Calculated properties

* an In vacancy near the interface of Al2O3 on cation-terminated In0.5Ga0.5As(001), 0.3 Å into the In0.5Ga0.5As from interface 2, the lower cation-terminated (001) face of In0.5Ga0.5As against Al2O3, at a site bonded to 2 As + 3 O: HISS (remark: one site in one model; shallow levels aren't counted; the defect moves or rebonds away from this site; includes a wider rearrangement of the stack) stable defect charge at EF − EV = 0, with EV that of In0.5Ga0.5As 1 e, q (EF at In0.5Ga0.5As CBM) -1 e